First-principles data

TASK predicts that the V_O + 2H defect close to the Al<sub>2</sub>O<sub>3</sub>/In<sub>0.5</sub>Ga<sub>0.5</sub>As(110) interface (0.3 Å deep in amorphous Al<sub>2</sub>O<sub>3</sub>, taking interface 1, its contact with the top (110) face of In<sub>0.5</sub>Ga<sub>0.5</sub>As, as the origin) (remark: one site in one model; shallow levels aren't counted; includes a wider rearrangement of the stack) has a charge state stable throughout the band gap of In<sub>0.5</sub>Ga<sub>0.5</sub>As of 2 e.

r2SCAN meta-GGA gives an H interstitial near the interface of pseudomorphic In<sub>0.5</sub>Ga<sub>0.5</sub>As with InP(001) (in In<sub>0.5</sub>Ga<sub>0.5</sub>As, 8.9 Å from interface 1, +1 charge state attached to 1 As, -1 charge state attached to 1 Ga) (remark: one site in one model; shallow levels aren't counted) a charge state stable throughout the band gap of In<sub>0.5</sub>Ga<sub>0.5</sub>As of 1 e.